Calculated properties

clean (110)-oriented GaAs surface, surface As atom (bonded to 3 Ga, and to Sn of the adsorbate; 0.4 Å below the adsorbate-free surface's top heavy atom) beside intact adsorbed Sn(NMe2)4, coverage 0.74 per nm² by HSE06 ΔSCF on r2SCAN+rVV10 geometries (remark: its lab check passed, but had no case like this; partly dissociated, with a bond stretched by over 18%; its calibration, in a metal, may not carry over) -> As 3d5/2 core ionization energy (relative to the vacuum level of the surface with no adsorbate, calibrated using one experimental peak) 45.71 eV